Computed values

r2SCAN+rVV10 run on unsupported 8-cation-layer (011) slab cleaved from ferroelectric o-HfO2 (Pca21), polar axis along c, 1×2 cell, F⁻ adsorption on the positive face and F-for-O substitution on the negative face, 1 of each per 74 Å² cell (remark: not checked against measurements) finished: average cation Bader charge in cation layer 1 (counted from the positive polar surface) = 2.62 e, average cation Bader charge in cation layer 2 (counted from the positive polar surface) = 2.64 e, average cation Bader charge in cation layer 3 (counted from the positive polar surface) = 2.65 e, average cation Bader charge in cation layer 4 (counted from the positive polar surface) = 2.66 e, average cation Bader charge in cation layer 5 (counted from the positive polar surface) = 2.66 e, average cation Bader charge in cation layer 6 (counted from the positive polar surface) = 2.66 e
r2SCAN ΔSCF run on amorphous In-Ga-O with In:Ga = 3:1, O atom (neighbours In at 2.07 Å (which has 6 O), In at 2.10 Å (6 O), In at 2.10 Å (5 O); 2.62 Å from the defect) at interstitial H (charge -1; as H on metal; nearest metals In at 1.8 Å, In at 2.1 Å, In at 3.1 Å, In at 3.5 Å and In at 3.7 Å) (remark: not checked against measurements; a learned potential made the glass; usually not the lowest form at this charge; without the cell's charged background, about 0.2 eV higher per unit of positive charge) finished: O 1s core-level shift (CLS) from the mean O binding energy in the pristine film = -0.75 eV